First-principles data

Zn2SnO4 (P4122) with 12.5% Si substitution for Sn (1.5×10²¹ cm⁻³), non-SOC calculation, ordered array of neutral impurities, host at its undoped r2SCAN lattice constants | HSE06 on r²SCAN geometries (remark: not checked against measurements; other states lie between the host-like edges) | theoretical lowest unoccupied minus highest occupied band energy in the doped supercell over the k-point set: 3.085 eV